{"compound": "BaZnAlF7", "space_group": "P21/c", "method": "r2SCAN shifted to the HSE06 gap", "E_onset (direct absorption, α = 1/μm) [eV]": 9.03, "computed optical absorption onset relative to Eg [eV]": 0.80, "E_onset (direct absorption, α = 10/μm) [eV]": 9.67, "linear absorption coefficient (direct transitions, 589 nm) [per μm]": 0.00, "ideal solar cell efficiency for a 0.5 μm thick absorber with direct absorption only [%]": 0.0}
{"compound": "hexagonal close-packed Xe", "method": "r2SCAN+rVV10 shifted to the HSE06 gap", "E_onset (direct absorption, α = 1/μm) [eV]": 7.41, "computed optical absorption onset relative to Eg [eV]": 0.01, "E_onset (direct absorption, α = 10/μm) [eV]": 8.11, "linear absorption coefficient (direct transitions, 589 nm) [per μm]": 0.00, "ideal solar cell efficiency for a 0.5 μm thick absorber with direct absorption only [%]": 0.0}
{"compound": "LiMnVP₂O₈F₂", "space_group": "P1", "method": "r2SCAN+U shifted to the HSE06 gap", "E_onset (direct absorption, α = 1/μm) [eV]": 3.22, "computed optical absorption onset relative to Eg [eV]": 0.15, "E_onset (direct absorption, α = 10/μm) [eV]": 4.17, "linear absorption coefficient (direct transitions, 589 nm) [per μm]": 0.00, "ideal solar cell efficiency for a 0.5 μm thick absorber with direct absorption only [%]": 2.1}
{"compound": "CrBiF₅", "space_group": "C2/c", "method": "r2SCAN+U shifted to the HSE06 gap", "E_onset (direct absorption, α = 1/μm) [eV]": 3.63, "computed optical absorption onset relative to Eg [eV]": 0.15, "E_onset (direct absorption, α = 10/μm) [eV]": 4.23, "linear absorption coefficient (direct transitions, 589 nm) [per μm]": 0.00, "ideal solar cell efficiency for a 0.5 μm thick absorber with direct absorption only [%]": 0.8}
{"compound": "C₈H₁₆Cl₂CuHg₂N₈", "space_group": "P1̄", "method": "r2SCAN+rVV10 shifted to the HSE06 gap", "E_onset (direct absorption, α = 1/μm) [eV]": 4.80, "computed optical absorption onset relative to Eg [eV]": 0.90, "E_onset (direct absorption, α = 10/μm) [eV]": 5.89, "linear absorption coefficient (direct transitions, 589 nm) [per μm]": 0.00, "ideal solar cell efficiency for a 0.5 μm thick absorber with direct absorption only [%]": 0.0}
{"compound": "Cs₆H₅Br", "space_group": "C2/m", "method": "r2SCAN+rVV10 shifted to the HSE06 gap", "E_onset (direct absorption, α = 1/μm) [eV]": 3.84, "computed optical absorption onset relative to Eg [eV]": 0.02, "E_onset (direct absorption, α = 10/μm) [eV]": 4.07, "linear absorption coefficient (direct transitions, 589 nm) [per μm]": 0.00, "ideal solar cell efficiency for a 0.5 μm thick absorber with direct absorption only [%]": 0.2}
{"compound": "C₁₀H₈Br₂HgN₂S₂", "space_group": "C2/c", "method": "r2SCAN+rVV10 shifted to the HSE06 gap", "E_onset (direct absorption, α = 1/μm) [eV]": 4.25, "computed optical absorption onset relative to Eg [eV]": 0.04, "E_onset (direct absorption, α = 10/μm) [eV]": 4.32, "linear absorption coefficient (direct transitions, 589 nm) [per μm]": 0.00, "ideal solar cell efficiency for a 0.5 μm thick absorber with direct absorption only [%]": 0.0}
{"compound": "C22H40N14S4", "space_group": "P-1", "method": "r2SCAN+rVV10 shifted to the HSE06 gap", "E_onset (direct absorption, α = 1/μm) [eV]": 3.93, "computed optical absorption onset relative to Eg [eV]": 0.07, "E_onset (direct absorption, α = 10/μm) [eV]": 4.99, "linear absorption coefficient (direct transitions, 589 nm) [per μm]": 0.00, "ideal solar cell efficiency for a 0.5 μm thick absorber with direct absorption only [%]": 0.1}
{"compound": "C₃H₈ClNO₂", "space_group": "P2₁2₁2₁", "method": "r2SCAN+rVV10 shifted to the HSE06 gap", "E_onset (direct absorption, α = 1/μm) [eV]": 6.51, "computed optical absorption onset relative to Eg [eV]": 0.13, "E_onset (direct absorption, α = 10/μm) [eV]": 8.04, "linear absorption coefficient (direct transitions, 589 nm) [per μm]": 0.00, "ideal solar cell efficiency for a 0.5 μm thick absorber with direct absorption only [%]": 0.0}
{"compound": "Lu2S2BrCl", "space_group": "Pmm2", "method": "r2SCAN+rVV10 shifted to the HSE06 gap", "E_onset (direct absorption, α = 1/μm) [eV]": 4.54, "computed optical absorption onset relative to Eg [eV]": 0.71, "E_onset (direct absorption, α = 10/μm) [eV]": 4.61, "linear absorption coefficient (direct transitions, 589 nm) [per μm]": 0.00, "ideal solar cell efficiency for a 0.5 μm thick absorber with direct absorption only [%]": 0.0}
{"compound": "MnSO4·5H2O", "space_group": "P-1", "method": "r2SCAN+U+rVV10 shifted to the HSE06 gap", "E_onset (direct absorption, α = 1/μm) [eV]": 7.23, "computed optical absorption onset relative to Eg [eV]": 2.05, "E_onset (direct absorption, α = 10/μm) [eV]": 8.43, "linear absorption coefficient (direct transitions, 589 nm) [per μm]": 0.00, "ideal solar cell efficiency for a 0.5 μm thick absorber with direct absorption only [%]": 0.0}
{"compound": "UK₃F₇", "space_group": "I4₁/a", "method": "r2SCAN+U shifted to the HSE06 gap", "E_onset (direct absorption, α = 1/μm) [eV]": 6.70, "computed optical absorption onset relative to Eg [eV]": 2.93, "E_onset (direct absorption, α = 10/μm) [eV]": 6.95, "linear absorption coefficient (direct transitions, 589 nm) [per μm]": 0.00, "ideal solar cell efficiency for a 0.5 μm thick absorber with direct absorption only [%]": 0.0}
{"compound": "BiCu₃O₈Se₂Cl", "space_group": "Pmmn", "method": "r2SCAN+rVV10 shifted to the HSE06 gap", "E_onset (direct absorption, α = 1/μm) [eV]": 3.52, "computed optical absorption onset relative to Eg [eV]": 0.25, "E_onset (direct absorption, α = 10/μm) [eV]": 4.50, "linear absorption coefficient (direct transitions, 589 nm) [per μm]": 0.00, "ideal solar cell efficiency for a 0.5 μm thick absorber with direct absorption only [%]": 1.1}
{"compound": "α-MgCl₂", "space_group": "R3̄m", "method": "r2SCAN+rVV10 shifted to the HSE06 gap", "E_onset (direct absorption, α = 1/μm) [eV]": 7.06, "computed optical absorption onset relative to Eg [eV]": 0.09, "E_onset (direct absorption, α = 10/μm) [eV]": 7.83, "linear absorption coefficient (direct transitions, 589 nm) [per μm]": 0.00, "ideal solar cell efficiency for a 0.5 μm thick absorber with direct absorption only [%]": 0.0}
{"compound": "C2H2O4", "space_group": "P21/c", "method": "r2SCAN+rVV10 shifted to the HSE06 gap", "E_onset (direct absorption, α = 1/μm) [eV]": 5.32, "computed optical absorption onset relative to Eg [eV]": 0.33, "E_onset (direct absorption, α = 10/μm) [eV]": 5.61, "linear absorption coefficient (direct transitions, 589 nm) [per μm]": 0.00, "ideal solar cell efficiency for a 0.5 μm thick absorber with direct absorption only [%]": 0.0}
{"compound": "Ho₃DyLi₄S₈", "space_group": "R3̄m", "method": "r2SCAN shifted to the HSE06 gap", "remark": "4f levels left out", "E_onset (direct absorption, α = 1/μm) [eV]": 3.87, "computed optical absorption onset relative to Eg [eV]": 1.01, "E_onset (direct absorption, α = 10/μm) [eV]": 3.93, "linear absorption coefficient (direct transitions, 589 nm) [per μm]": 0.00, "ideal solar cell efficiency for a 0.5 μm thick absorber with direct absorption only [%]": 0.1}